First-principles data

## Si2Cl6 adsorbed on Si-terminated IrSi(011) (axes b < a < c) precovered with 10.2 P per nm², 1.57 nm² cell
rev-vdW-DF2 results
remark: this method missed its lab check on clean surfaces
adsorption energy (negative values indicate binding): -0.56 eV
coverage-induced change in adsorption energy from the clean surface (positive if weaker): 0.00 eV

## Cu (Fm-3m), adsorbed atomic Si on the (111) surface, unreconstructed, with the A step (close-packed, with a square microfacet), on the vicinal (557) surface with terraces 12.4 Å wide, one Si per 7.6 Å of step, with Si at the step, bonded to 1 Cu of the step's foot, 1 Cu of the step's edge and 2 Cu of the terrace
GGA-PBEsol results
remark: not checked against measurements; on a coarse k-mesh; may be a saddle
energy relative to the most stable step site: 0.48 eV

## the aqueous reaction H3PO4 + Si(OH)3(OSi(OSiH3)3) → Si(OH)3(OP(O)(OH)2) + Si(OH)(OSiH3)3, undissociated molecules at 1 mol/L in pure water, no explicit solvent
PBE0-D3(BJ)/SMD//B3LYP-D4 results
remark: checked against only a few measurements
reaction Gibbs energy Δ$_r$G at 25 °C: 11.4 kJ mol⁻¹

## HI adsorbed on Si-terminated tetragonal WSi2(112) precovered with 4.8 Cl per nm², 1.24 nm² cell
rev-vdW-DF2 results
net charge of the adsorbed species by Bader analysis: 0.06 e
ΔΦ (after minus before adsorption): -0.10 eV
maximum harmonic vibrational wavenumber of the adsorbate: 2106 cm^-1

## H$_2$ on O-precovered Ir(211) (9.1 O/nm²), A = 1.09 nm²
r2SCAN+rVV10//rev-vdW-DF2 results
remark: the same calculation in rev-vdW-DF2 missed its lab check on clean surfaces; a pose with a barely broken bond is lower; an adsorbed state may be short-lived; the layer has a lower arrangement that the search missed; the search may have missed a lower arrangement of the layer
adsorption energy (negative values indicate binding): -0.09 eV

## β-trisilicon tetranitride, iridium-for-silicon substitution, charge -2, spin 1/2, about C1 symmetry, nucleus: Si with 4 N at 1.63 to 1.77 Å, 3.04 Å from the atom with the most spin
DD-PBE0 on HSE06 geometries results
remark: the ground state is unsure
spin density integrated over the atom's Voronoi cell: 0.003 electrons

## Ga-Zn-O in the amorphous phase (Ga:Zn at. ratio 1:5), O atom (bonded to 1 Ga and 2 Zn; 3.00 Å from the defect) at interstitial H (charge -1; as H on metal; nearest metals Zn at 1.6 Å, Zn at 1.7 Å, Zn at 2.7 Å, Zn at 2.9 Å and Zn at 3.0 Å)
LAK on r2SCAN geometries results
remark: such values missed their lab check; a learned potential made the glass; usually not the lowest form at this charge; includes a lasting rearrangement of the glass
electric quadrupole coupling constant C_Q of the O-17 nucleus: 5.22 MHz

## α-cristobalite SiO$_2$(101) surface with 4.9 single silanol groups per nm², band of the symmetric Ge-O stretch of OH bonded to Ge (one mode per cell) at the reacting site before the step Ge-O-H* + HfCl4 → Ge-O-HfCl3* + HCl (earlier: GeCl4 binds at O-H and loses Cl as HCl, then H2O replaces the grafted group's Cl with OH, releasing HCl (three times)), simulation cell of 1.6 nm²
r2SCAN+rVV10 results
remark: less sure, as it couples to atoms that were held
portion of the band attributable to the stated motion: 79 %